Simulation summary

According to r2SCAN, cesium lutetium magnesium telluride (CsLuMgTe3) in No. 63 has a bulk modulus of 20 GPa.